* O vacancy close to the interface between SiO2 and the underlying Si3N4, d = 5.1 Å from interface 1 into a-SiO2, local coordination 2 × Si: HISS (remark: one site in one model; shallow levels aren't counted; includes a wider rearrangement of the stack) q(EF = E_VBM), a-Si3N4 2 e, stable charge state with the Fermi level at the conduction band minimum of a-Si3N4 0.00 e